Computed values

formula, symmetry, case, experiment, theory, directionally averaged hole effective mass (harmonic mean) [m0]
wurtzite zinc telluride, "P63mc, no. 186", +2% uniaxial strain parallel to [11-20], unstrained ZnTe (F-43m): hole mass = 0.65 m_e (298 K), LDA (VWN), 0.185
Al4PBiSb2, I-42m, -, -, SCAN, 0.177